Calculated properties

LAK on r²SCAN geometries run on amorphous indium-gallium oxide (3:1 In:Ga), In atom (bonded to 6 O at 2.15 to 2.21 Å), quenched, defect-free, sample ID 8 (remark: such values missed their lab check, which had only other elements; a learned potential made the glass; the sign means little, as η is near 1) finished: quadrupole coupling constant C_Q of ¹¹⁵In = -103 MHz
r2SCAN meta-GGA run on amorphous indium-zinc oxide (2:1 In:Zn), In atom (bonded to 6 O; to 5 O without the defect; 3.70 Å from the defect) at an O vacancy holding one H (charge +1; as H on metal; the missing O was bonded to 4 In and 1 Zn; nearest metals Zn at 2.1 Å, In at 2.3 Å, In at 2.3 Å, In at 2.5 Å and In at 2.7 Å) (remark: such values missed their lab check, which had only other elements; a learned potential made the glass) finished: quadrupole coupling constant C_Q of ¹¹⁵In = 126 MHz, η (EFG) = 0.66
HSE06 on r²SCAN geometries run on amorphous multicomponent oxide with In, Ga and Zn cations in a mole ratio of 3:2:1, In atom (bonded to 5 O; 3.74 Å from the defect) at an O vacancy holding one H (charge +1; as H on metal; the missing O was bonded to 3 In and 1 Ga; nearest metals In at 2.1 Å, In at 2.3 Å, In at 2.3 Å, Ga at 2.4 Å and Ga at 3.7 Å) (remark: such values missed their lab check, which had only other elements; a learned potential made the glass) finished: quadrupole coupling constant C_Q of ¹¹⁵In = 234 MHz
LAK on r²SCAN geometries run on amorphous indium-zinc oxide (1:2 In:Zn), In atom (bonded to 5 O; 3.41 Å from the defect) at interstitial H (charge -1; as H on metal; nearest metals Zn at 1.6 Å, In at 1.8 Å, Zn at 2.3 Å, Zn at 3.3 Å and In at 3.4 Å) (remark: such values missed their lab check, which had only other elements; a learned potential made the glass; usually not the lowest form at this charge; the sign means little, as η is near 1) finished: quadrupole coupling constant C_Q of ¹¹⁵In = -219 MHz
HSE06 on r²SCAN geometries run on amorphous indium-gallium oxide (2:1 In:Ga), In atom (bonded to 6 O; 2.75 Å from the defect) at an O vacancy (charge +2; the missing O was bonded to 4 In; nearest metals In at 1.8 Å, In at 2.3 Å, In at 2.5 Å, In at 2.8 Å and Ga at 3.5 Å) (remark: such values missed their lab check, which had only other elements; a learned potential made the glass; includes a lasting rearrangement of the glass) finished: quadrupole coupling constant C_Q of ¹¹⁵In = 151 MHz
HSE06 on r²SCAN geometries run on amorphous indium-gallium oxide (1:5 In:Ga), In atom (bonded to 5 O; 3.21 Å from the defect) at an O vacancy with one H 2.2 Å away (charge -1; as H on metal; the missing O was bonded to 3 Ga; the metals nearest to the vacant site are Ga at 1.5 Å, Ga at 1.6 Å, Ga at 2.2 Å, In at 3.2 Å and Ga at 3.4 Å) (remark: such values missed their lab check, which had only other elements; a learned potential made the glass; metals trap two of the electrons, and in HSE06 such forms are almost never as stable as charge +1; the sign means little, as η is near 1) finished: quadrupole coupling constant C_Q of ¹¹⁵In = -284 MHz
r²SCAN with semicore states run on amorphous indium-zinc oxide (5:1 In:Zn), In atom (bonded to 6 O at 2.09 to 2.33 Å), quenched, defect-free, sample ID 3 (remark: such values missed their lab check, which had only other elements; a learned potential made the glass) finished: quadrupole coupling constant C_Q of ¹¹⁵In = -257 MHz
r²SCAN with semicore states run on glassy In2O3, In atom (bonded to 5 O at 2.03 to 2.31 Å), quenched, defect-free, sample ID 6 (remark: such values missed their lab check, which had only other elements; a learned potential made the glass; the sign means little, as η is near 1) finished: quadrupole coupling constant C_Q of ¹¹⁵In = -178 MHz
r2SCAN meta-GGA run on amorphous multicomponent oxide with In, Ga and Zn cations in a mole ratio of 2:1:2, In atom (bonded to 5 O; 3.89 Å from the defect) at an O vacancy (charge 0; the missing O was bonded to 2 In and 1 Ga; nearest metals In at 1.5 Å, In at 2.0 Å, Ga at 2.1 Å, Ga at 3.2 Å and Zn at 3.4 Å) (remark: such values missed their lab check, which had only other elements; a learned potential made the glass) finished: quadrupole coupling constant C_Q of ¹¹⁵In = -196 MHz, η (EFG) = 0.76
LAK on r²SCAN geometries run on amorphous indium-zinc oxide (1:5 In:Zn), In atom (bonded to 5 O at 2.13 to 2.23 Å), quenched, defect-free, sample ID 4 (remark: such values missed their lab check, which had only other elements; a learned potential made the glass; the sign means little, as η is near 1) finished: quadrupole coupling constant C_Q of ¹¹⁵In = 127 MHz
r²SCAN with semicore states run on amorphous multicomponent oxide with In, Ga and Zn cations in a mole ratio of 2:1:1, In atom (bonded to 6 O at 2.11 to 2.43 Å), quenched, defect-free, sample ID 8 (remark: such values missed their lab check, which had only other elements; a learned potential made the glass) finished: quadrupole coupling constant C_Q of ¹¹⁵In = -281 MHz
r2SCAN meta-GGA run on amorphous multicomponent oxide with In, Ga and Zn cations in a mole ratio of 4:1:1, In atom (bonded to 5 O and 1 H; to 6 O without the defect; 1.97 Å from the defect) at an O vacancy with one H 3.7 Å away (charge -1; as H on metal; the missing O was bonded to 4 In; the metals nearest to the vacant site are Ga at 1.7 Å, In at 1.7 Å, In at 1.8 Å, In at 3.2 Å and Zn at 3.6 Å) (remark: such values missed their lab check, which had only other elements; a learned potential made the glass; it may ionize in a larger cell; metals trap two of the electrons, and in HSE06 such forms are almost never as stable as charge +1) finished: quadrupole coupling constant C_Q of ¹¹⁵In = -188 MHz, η (EFG) = 0.71
LAK on r²SCAN geometries run on amorphous multicomponent oxide with In, Ga and Zn cations in a mole ratio of 1:1:2, In atom (bonded to 5 O; to 6 O without the defect; 2.33 Å from the defect) at an O vacancy (charge +2; the missing O was bonded to 2 In and 1 Ga; nearest metals In at 2.3 Å, In at 2.3 Å, Ga at 3.2 Å, Ga at 3.3 Å and Ga at 3.3 Å) (remark: such values missed their lab check, which had only other elements; a learned potential made the glass; includes a lasting rearrangement of the glass) finished: quadrupole coupling constant C_Q of ¹¹⁵In = 288 MHz
r2SCAN meta-GGA run on amorphous multicomponent oxide with In, Ga and Zn cations in a mole ratio of 3:1:2, In atom (with a share of the trapped electrons; neighbours O at 2.20, 2.28, 2.29 and 2.38 Å; H at 1.83 Å; nearest metal Ga at 2.63 Å; 1.83 Å from the defect) at an O vacancy with one H 2.8 Å away (charge -1; as H on metal; the missing O was bonded to 1 In, 1 Ga and 2 Zn; the metals nearest to the vacant site are Ga at 1.5 Å, In at 1.8 Å, Zn at 2.7 Å, Zn at 2.9 Å and Zn at 3.0 Å) (remark: such values missed their lab check, which had only other elements; a learned potential made the glass; it may ionize in a larger cell; metals trap two of the electrons, and in HSE06 such forms are almost never as stable as charge +1) finished: quadrupole coupling constant C_Q of ¹¹⁵In = -360 MHz, η (EFG) = 0.52
r2SCAN meta-GGA run on amorphous multicomponent oxide with In, Ga and Zn cations in a mole ratio of 2:1:3, In atom (bonded to 3 O and 1 H; to 4 O without the defect; 1.88 Å from the defect) at an O vacancy holding one H (charge +1; as H on metal; the missing O was bonded to 2 In and 2 Zn; nearest metals Zn at 2.0 Å, In at 2.1 Å, In at 2.4 Å, Zn at 2.5 Å and Zn at 3.5 Å) (remark: such values missed their lab check, which had only other elements; a learned potential made the glass) finished: quadrupole coupling constant C_Q of ¹¹⁵In = 238 MHz, η (EFG) = 0.49
LAK on r²SCAN geometries run on amorphous multicomponent oxide with In, Ga and Zn cations in a mole ratio of 5:1:3, In atom (bonded to 5 O at 2.08 to 2.32 Å) (the higher in coupling of 2 such), quenched, defect-free, sample ID 6 (remark: such values missed their lab check, which had only other elements; a learned potential made the glass) finished: quadrupole coupling constant C_Q of ¹¹⁵In = 287 MHz
r²SCAN with semicore states run on amorphous multicomponent oxide with In, Ga and Zn cations in a mole ratio of 5:1:6, In atom (bonded to 5 O at 2.08 to 2.38 Å), quenched, defect-free, sample ID 6 (remark: such values missed their lab check, which had only other elements; a learned potential made the glass) finished: quadrupole coupling constant C_Q of ¹¹⁵In = 328 MHz
HSE06 on r²SCAN geometries run on amorphous multicomponent oxide with In, Ga and Zn cations in a mole ratio of 1:3:6, In atom (bonded to 5 O and 1 H; to 6 O without the defect; 1.94 Å from the defect) at an O vacancy holding one H (charge -1; as H on metal; the missing O was bonded to 1 In, 1 Ga and 2 Zn; nearest metals Zn at 1.6 Å, Zn at 1.8 Å, Ga at 2.2 Å, In at 2.3 Å and Zn at 2.6 Å) (remark: such values missed their lab check, which had only other elements; a learned potential made the glass; it may ionize in a larger cell; metals trap two of the electrons, and in HSE06 such forms are almost never as stable as charge +1) finished: quadrupole coupling constant C_Q of ¹¹⁵In = 289 MHz
HSE06 on r²SCAN geometries run on amorphous multicomponent oxide with In, Ga and Zn cations in a mole ratio of 1:4:1, In atom (bonded to 5 O; 2.59 Å from the defect) at interstitial H (charge +1; as a hydroxyl; nearest metals Ga at 2.4 Å, Ga at 2.6 Å, In at 2.6 Å, Zn at 2.8 Å and In at 3.3 Å) (remark: such values missed their lab check, which had only other elements; a learned potential made the glass; includes a lasting rearrangement of the glass) finished: quadrupole coupling constant C_Q of ¹¹⁵In = 257 MHz
HSE06 on r²SCAN geometries run on low-density amorphous InGaZnO4 (4.75 g/cm³), In atom (with a share of the trapped electrons; neighbours O at 2.14, 2.22 and 2.27 Å; nearest metal Ga at 3.00 Å; 1.71 Å from the defect) at an O vacancy holding one H (charge -1; as H on metal; the missing O was bonded to 2 In, 1 Ga and 1 Zn; nearest metals In at 1.7 Å, Ga at 2.0 Å, In at 2.4 Å, Zn at 2.7 Å and Zn at 3.4 Å) (remark: such values missed their lab check, which had only other elements; a learned potential made the glass; it may ionize in a larger cell; metals trap two of the electrons, and in HSE06 such forms are almost never as stable as charge +1; the sign means little, as η is near 1) finished: quadrupole coupling constant C_Q of ¹¹⁵In = 327 MHz, η (EFG) = 0.94
LAK on r²SCAN geometries run on amorphous indium-gallium oxide (1:2 In:Ga), In atom (bonded to 6 O at 2.11 to 2.41 Å), quenched, defect-free, sample ID 7 (remark: such values missed their lab check, which had only other elements; a learned potential made the glass; the sign means little, as η is near 1) finished: quadrupole coupling constant C_Q of ¹¹⁵In = -137 MHz
r2SCAN meta-GGA run on amorphous multicomponent oxide with In, Ga and Zn cations in a mole ratio of 2:3:1, In atom (bonded to 6 O; 3.92 Å from the defect) at interstitial H (charge +1; as a hydroxyl; nearest metals Ga at 2.5 Å, In at 2.6 Å, In at 2.8 Å, In at 2.8 Å and In at 3.1 Å) (remark: such values missed their lab check, which had only other elements; a learned potential made the glass; the sign means little, as η is near 1) finished: quadrupole coupling constant C_Q of ¹¹⁵In = -74 MHz, η (EFG) = 0.94
r²SCAN with semicore states run on amorphous multicomponent oxide with In, Ga and Zn cations in a mole ratio of 10:1:1, In atom (bonded to 5 O at 2.03 to 2.31 Å), quenched, defect-free, sample ID 6 (remark: such values missed their lab check, which had only other elements; a learned potential made the glass) finished: quadrupole coupling constant C_Q of ¹¹⁵In = -170 MHz